Simulation summary

iron tetrapolyvanadate [P2/m, no. 10] by r2SCAN+U => maximum local magnetic moment 3.68 μB, μ_0M 0.00 T, FM stabilisation energy against the most favourable competing order -176.1 meV per magnetic atom
NiBO3 [R-3c] by r2SCAN+rVV10 => formation energy per atom -1.82 eV/atom
CsLiHgCl4 [Ama2, no. 40] by r2SCAN+rVV10 => atomic volume 31.2 Å3/atom
LaHI2 [P63/mmc, no. 194] by DD-r2SCANH with spin-orbit coupling => calculated energy band gap 4.56 eV